Formula	Symmetry	System	Theory	Shortest Ti–Te separation, defect charge +1 [angstrom]	Δr(Ti) from the lattice site, q = +1 [angstrom]	Shortest Ti–Te separation, defect charge 0 [angstrom]	Δr(Ti) from the lattice site, q = 0 [angstrom]
monoclinic arsenic telluride	-	Ti replacing As, Wyckoff position 4i, 6-fold coordinated by Te, average bond length 2.87 Å	r²SCAN+rVV10	2.64	0.11	2.75	0.12
zinc-blende CdTe	F-43m	Ti on Cd's site	r²SCAN+rVV10	2.73	0.07	2.78	0.05